Computed values

Compound & Symmetry & System & Theory & Remark & Result \\
\hline
Ag2InNiF8 & P2/m & - & rVV10 & - & electronic density of states near the Fermi level (within about 0.4 eV) 0.510 states/eV per atom; spin polarisation near the Fermi level 14.55 %; largest atomic spin magnetic moment 1.215 μB \\
MgCoZn12 & C2/m & (110) surface, 11.7 Å film & HSE06 hybrid DFT & - & calculated E_gap 0.00 eV \\
EuPdP & P63/mmc & (11-20) surface, 8.2 Å film & MACE-MPA-0 (machine-learned potential) & - & surface formation energy 1.07 J m-2 \\
RhPd2Cu9 & P4/mmm & neutral copper vacancy (site 3 of 4), 48-atom simulation cell, with respect to the elemental phases & DFT (PBEsol) & - & E_f 1.36 eV \\
TaPd12Sn3 & P4/mmm & gallium on the tin site (site 2 of 2), site fraction 1/6 & PET-OMAD-S (machine-learned potential) & - & substitution energy E_sub -0.09 eV \\
MoPt2SiGe2 & Pmc21 & - & rVV10 & - & electronic density of states near the Fermi level (within about 0.4 eV) 0.251 states/eV per atom \\
Rb2MgClBr3 & Immm & (100) facet, film thickness 7.5 Å & HSE06 hybrid DFT & - & average nearest-neighbor distance 2.836 Å; slab thickness d between the centres of the outermost atoms 5.618 Å; shortest nearest-neighbor distance 2.419 Å \\
Sr2PdAg & P21/m & neutral silver vacancy, 32-atom simulation cell, with respect to the elemental phases & HSE06 hybrid DFT & doubtful: it includes the strain energy of another functional's geometry & E_f 0.52 eV \\
ZnBi2F8 & C2/m & - & WC & - & average electron effective mass 1.13 m_0 \\
CdTe & P42/mnm & (100) facet, film thickness 11.9 Å & r2SCAN meta-GGA & - & average nearest-neighbor distance 2.784 Å; slab thickness d between the centres of the outermost atoms 9.198 Å; shortest nearest-neighbor distance 2.725 Å \\
Zr3RuZn2 & P4/mmm & - & DFT (PBEsol) & - & volume per atom 17.5 Å³/atom \\
Y4Ga2O & P21/m & - & r2SCAN meta-GGA & - & volume per atom 24.4 Å³/atom \\
Fe4B3 & C2/c & (001) facet, film thickness 11.1 Å & DFT (PBEsol) & - & magnetic moment per atom 0.91 Bohr magnetons per atom \\
Ca6GeO8 & Fm-3m & neutral Li interstitial, 30-atom cell & DFT-LDA & doubtful & net spin magnetisation per cell 0.230 μB; largest atomic spin magnetic moment 0.064 μB \\
ZnHfN2 & R-3m & (11-20) facet, film thickness 8.3 Å & HSE06 hybrid DFT & - & surface formation energy 1.37 J m-2 \\
K2PbSeTe & P21/m & (010) facet, film thickness 13.5 Å & HSE06 hybrid DFT & - & EA 2.46 eV \\
VSn3SSe7 & Cm & atomically thin sheet, thickness 1 layer & BEEF-vdW & doubtful & vacuum work function 5.84 eV \\
Ti5Ru4Pd & P4/mmm & (101) surface, 9.0 Å film & r2SCAN meta-GGA & - & average nearest-neighbor distance 2.535 Å; slab thickness d between the centres of the outermost atoms 8.290 Å; shortest nearest-neighbor distance 2.361 Å \\
Mg2LaPd & Cmcm & (110) surface, 11.9 Å film & r2SCAN meta-GGA & - & electronic density of states near the Fermi level (within about 0.2 eV) 0.727 states/eV per atom \\
Cd2Si2PAs3 & C2 & sulfur on the phosphorus site, site fraction 1/4 & r²SCAN+rVV10 & - & substitution energy E_sub 0.50 eV \\
CrZn4 & - & (110) slab, approximately 13 Å thick, {210} in cubic notation, with copper replacing the outermost zinc & HSE06 hybrid DFT & - & calculated E_gap 0.00 eV \\
K2SnBr4 & C2/m & - & evGW0@r²SCAN & - & calculated E_gap 4.17 eV \\
Rh2PtIn & I4/mmm & neutral In vacancy, 32-atom cell & r2SCAN meta-GGA & - & average outward relaxation of the first-neighbor shell around the defect -0.103 Å; displacement d_max of the most displaced host atom 0.116 Å \\
NbRh2Cu & P4/mmm & nickel on the copper site, site fraction 1/8 & HISS & - & electronic density of states near the Fermi level (within about 0.4 eV) 0.154 states/eV per atom \\